Calculated properties

According to r2SCAN+U, the strontium iron ruthenium oxide Sr<sub>6</sub>FeRu<sub>2</sub>O<sub>12</sub> in C2/m has an average atomic basin volume of strontium from Bader analysis of 16.5 Å^3, an average atomic basin volume of iron from Bader analysis of 7.2 Å^3, an average atomic basin volume of ruthenium from Bader analysis of 9.8 Å^3 and an average atomic basin volume of oxygen from Bader analysis of 13.7 Å^3.
According to r2SCAN meta-GGA, Sc6Al2N in Fm-3m has an average atomic basin volume of scandium from Bader analysis of 13.5 Å^3, an average atomic basin volume of aluminum from Bader analysis of 36.7 Å^3 and an average atomic basin volume of nitrogen from Bader analysis of 14.2 Å^3.
According to r2SCAN meta-GGA, SrSeO<sub>3</sub> in P1 has an average atomic basin volume of strontium from Bader analysis of 17.4 Å^3, an average atomic basin volume of selenium from Bader analysis of 18.9 Å^3 and an average atomic basin volume of oxygen from Bader analysis of 17.3 Å^3.
According to r2SCAN meta-GGA, the rubidium lithium rhodium hydride Rb<sub>2</sub>LiRhH<sub>6</sub> in P-3m1 has an average atomic basin volume of rubidium from Bader analysis of 29.7 Å^3, an average atomic basin volume of lithium from Bader analysis of 3.5 Å^3, an average atomic basin volume of rhodium from Bader analysis of 18.0 Å^3 and an average atomic basin volume of hydrogen from Bader analysis of 11.7 Å^3.
According to r2SCAN meta-GGA, Cr<sub>4</sub>RuRh intermetallic in F-43m has an average atomic basin volume of chromium from Bader analysis of 10.0 Å^3, an average atomic basin volume of ruthenium from Bader analysis of 16.5 Å^3 and an average atomic basin volume of rhodium from Bader analysis of 16.4 Å^3.
At the r2SCAN meta-GGA level, the calcium platinum nitride CaPtN in P4<sub>2</sub>/mmc shows an average atomic basin volume of calcium from Bader analysis of 12.7 Å^3, an average atomic basin volume of platinum from Bader analysis of 25.0 Å^3 and an average atomic basin volume of nitrogen from Bader analysis of 12.7 Å^3.
According to r2SCAN meta-GGA, Sr<sub>3</sub>PtSn<sub>3</sub> intermetallic in C2/m has an average atomic basin volume of strontium from Bader analysis of 21.2 Å^3, an average atomic basin volume of platinum from Bader analysis of 32.0 Å^3 and an average atomic basin volume of tin from Bader analysis of 38.9 Å^3.
According to r2SCAN+U, CoSb<sub>2</sub>O<sub>6</sub> in P-31m has an average atomic basin volume of cobalt from Bader analysis of 10.0 Å^3, an average atomic basin volume of antimony from Bader analysis of 9.0 Å^3 and an average atomic basin volume of oxygen from Bader analysis of 12.8 Å^3.
At the r2SCAN meta-GGA level, CaPt<sub>2</sub>Zn<sub>9</sub> intermetallic in I4<sub>1</sub>/amd shows an average atomic basin volume of calcium from Bader analysis of 14.5 Å^3, an average atomic basin volume of platinum from Bader analysis of 22.2 Å^3 and an average atomic basin volume of zinc from Bader analysis of 14.6 Å^3.
At the r2SCAN meta-GGA level, the rubidium silver sulfide Rb<sub>2</sub>Ag<sub>4</sub>S<sub>3</sub> in C2/m shows an average atomic basin volume of rubidium from Bader analysis of 27.5 Å^3, an average atomic basin volume of silver from Bader analysis of 19.7 Å^3 and an average atomic basin volume of sulfur from Bader analysis of 28.2 Å^3.
At the r2SCAN meta-GGA level, Sr<sub>3</sub>Ca<sub>4</sub>Mg intermetallic in P4/mmm shows an average atomic basin volume of strontium from Bader analysis of 34.9 Å^3, an average atomic basin volume of calcium from Bader analysis of 48.8 Å^3 and an average atomic basin volume of magnesium from Bader analysis of 60.5 Å^3.
According to r2SCAN+rVV10, C15H19NO3S in P-1 has an average atomic basin volume of carbon from Bader analysis of 8.7 Å^3, an average atomic basin volume of hydrogen from Bader analysis of 6.1 Å^3, an average atomic basin volume of oxygen from Bader analysis of 14.9 Å^3, an average atomic basin volume of nitrogen from Bader analysis of 12.7 Å^3 and an average atomic basin volume of sulfur from Bader analysis of 26.1 Å^3.